Simulation summary

Calculations on Cs$_3$Tb$_2$YSe$_6$ (cesium terbium yttrium selenide) (C2/m, No. 12) with r2SCAN+rVV10 yield a NN Tb–Se separation of 2.89 Å, a NN Y–Se separation of 2.89 Å and a NN Cs–Se separation of 3.56 Å.
With r2SCAN, we obtain for Ni$_3$Zn intermetallic (Cmmm, No. 65) an electric field gradient V$_{zz}$ at Zn of 2.27 ×10²¹ V/m², a Zn-site field-gradient asymmetry parameter of 0.37, a Zn quadrupolar coupling constant C$_Q$ (absolute value) of 6.68 MHz and a Zn NQR frequency ν$_{NQR}$ (highest line) of 1.96 MHz.